Calculated properties

amorphous HfO2 with 6.7 OH/nm², reaction O-H* + Hf(NEtMe)4 → O-Hf(NEtMe)3* + HNEtMe (Hf(NEtMe)4 = tetrakis(ethylmethylamido)hafnium) at a full inhibitor layer of acetylacetone (enol) (bound by Hacac + OH* → C5H7O2* + H2O; 3.3 per nm²), cell footprint 1.19 nm², gas pressure set to 10 Pa
functional: transition-state theory on HSE06-D3(BJ)//r2SCAN+rVV10
remark: not checked against measurements; a surface atom is drawn up, over an unknown barrier; an unconfirmed saddle; crowded by its periodic images; one patch of a glass that a learned potential made; with estimated vibrations
log10 of the net rate per site in s⁻¹, ignoring competing reactions (150 °C): -23.0
log10 of the net rate per site in s⁻¹, ignoring competing reactions (250 °C): -20.0
log10 of the net rate per site in s⁻¹, ignoring competing reactions (350 °C): -17.9

cubic CdTe (F-43m), APB on (110), offset in-plane from the ideal structure, free-hole density nh = 10×10²⁰/cm³
functional: LDA on r2SCAN geometries
remark: not checked against measurements
fault energy: 734 mJ/m²

a free-standing (-111) film of 4 cation layers cut from monoclinic (P21/c) ZrO2, bare
functional: one-shot HSE06 on r2SCAN+rVV10 orbitals and geometries
remark: not checked against measurements; the k-mesh can miss a band edge
ionisation energy (mean of both faces): 7.59 eV
electron affinity (mean of both faces): 2.43 eV
theoretical band gap (counting any surface states): 5.16 eV

Ge–F cleavage reaction of Ge(OH)3-F with OH⁻ in water, microsolvated by 3 extra waters, 1 mol/L etchant, associative route, not the most favorable path found
functional: PBE0-D3(BJ)/SMD//B3LYP-D4
remark: this method missed its lab check
Gibbs energy barrier at 25 °C (largest rise from the reactants or any minimum reached first): 30.6 kJ/mol

pristine W(110), C atom (in C2H5Zn; bonded to 3 H and C) of reacted ZnEt2 (split into C2H5Zn (on W) and C2H5 (on W)), adsorbed at a surface density of 0.88 × 10¹⁴ per cm²
functional: r2SCAN ΔSCF on r2SCAN+rVV10 geometries
remark: not checked against measurements; other products may be lower; a charge-transfer final state, so the main line may lie higher
core-level C 1s binding-energy shift (relative to C bonded to 3 H and C in gaseous ZnEt2, after adding the adsorbate-free surface's work function): -1.18 eV
final-state (screening) part of the C 1s shift (relative to C bonded to 3 H and C in gaseous ZnEt2, after adding the adsorbate-free surface's work function): -1.82 eV

orthorhombic TiSi (Pnma), nickel on the silicon site
functional: GGA-PBEsol
remark: not checked against measurements
formation energy relative to that of Ni's most stable site (extreme Ti-rich limit, where a native defect costs no energy): 0.00 eV
formation energy relative to that of Ni's most stable site (extreme Si-rich limit, where a native defect costs no energy): 2.46 eV
formation energy relative to that of Ni's most stable site (chemical potentials midway between their two extremes): 0.00 eV

amorphous In-Ga-Zn oxide (In:Ga:Zn = 4:2:3), O atom (bonded to 1 In and 2 Ga; 3.60 Å from the defect) at interstitial H (charge -1; as H on metal; nearest metals Zn at 1.6 Å, Zn at 2.0 Å, Ga at 2.5 Å, In at 3.2 Å and In at 3.2 Å)
functional: r2SCAN meta-GGA
remark: such values missed their lab check; a learned potential made the glass; usually not the lowest form at this charge
quadrupole coupling C_Q of ¹⁷O: -4.92 MHz
field-gradient asymmetry η: 0.65

helium–rubidium neutral-atom pair in isolation, zero of energy at infinitely separated atoms, lowest electronic state obtained
functional: scalar-relativistic r2SCAN
remark: not checked against measurements
interaction energy (0.07 Å apart): 8899.1 eV
interaction energy (0.1 Å apart): 5216.8 eV
interaction energy (0.125 Å apart): 3630.1 eV
interaction energy (0.15 Å apart): 2635.9 eV
interaction energy (0.2 Å apart): 1517.6 eV
interaction energy (0.25 Å apart): 961.2 eV

Si-I, carbon-arsenic pair (C_i–As_Si), in the q = -1 charge state
functional: r2SCAN meta-GGA
remark: such values missed their lab check; one k-point can split like atoms by about 0.3 eV; the frozen core may make Si's shifts 10 to 20% too large
initial-state Si 2p binding-energy shift from the perfect crystal (mean over 2 atoms 4.0 Å from the defect's centre): -0.45 eV
initial-state Si 2p binding-energy shift from the perfect crystal (mean over 2 atoms 4.5 Å from the defect's centre, the lower in value of 2 sorts there): -0.33 eV
initial-state Si 2p binding-energy shift from the perfect crystal (one atom 4.5 Å from the defect's centre, the higher in value of 2 sorts there): -0.18 eV
initial-state Si 2p binding-energy shift from the perfect crystal (mean over 2 atoms 5.7 Å from the defect's centre): -0.33 eV

zincblende AlAs, copper on the aluminum site, in the q = -2 charge state
functional: r2SCAN meta-GGA
on-site force constant of Cu (in any direction): 5.4 eV/Å²

gas-phase dissociation AlMe2(OSiH3) → AlMe2 + SiH3O
functional: r2SCAN-D4//ωB97X-D3(BJ)
remark: not checked against measurements
bond dissociation energy at 0 K: 5.64 eV

N on O's site in amorphous InGaZnO4, at an O site originally bonded to Ga at 1.92 Å, Zn at 1.94 Å, Zn at 1.99 Å, Zn at 2.06 Å
functional: HSE06 hybrid DFT
remark: a learned potential made the glass; not checked against measurements, and a related check on crystals missed; one site in one model
reaction energy of filling the O vacancy (negative if favourable) (from ½N2, charge 0 when empty and -1 when filled, Fermi level at the conduction band minimum): -0.42 eV
reaction energy of filling the O vacancy (negative if favourable) (from ½N2, charge +2 when empty and -1 when filled, Fermi level at the conduction band minimum): -0.93 eV